Calculated properties

| crystal | symmetry | theory | result |
|---|---|---|---|
| Y12Ni6Bi | Im-3 | r²SCAN | net spin moment (with spin-orbit coupling) 1.45 μB per formula unit |
| CsMn3O6 | C2/m | HSE | calculated band gap 2.17 eV |
| ordered Rb0.5K0.25Na0.25Pb | Cmcm | r²SCAN | energy above hull 9 meV/atom; cohesive energy 2.18 eV/atom; density 5.34 g/cm³; formation energy with spin-orbit coupling -0.367 eV/atom |
| C11H7N5 | Cc | r2SCAN+rVV10 | mean Bader charge (C) 0.32 e; mean Bader charge (H) 0.09 e; mean Bader charge (N) -0.83 e |